When orthorhombic TiCo₃Zn₂ in No. 65 is calculated with r²SCAN, the largest sphere-integrated spin magnetic moment is 1.26 μB and the total energy of the lowest non-AM ordering minus that of the lowest AM ordering is -40 meV per magnetic atom.